First-principles data

* monoclinic ordered ZrSi0.5Ge0.5(010) surface [P2_1/m, #11], 7.7 Å thick film: DFT-r2SCAN (remark: doubtful: it includes the strain energy of another functional's geometry) surface energy 1.71 J/m²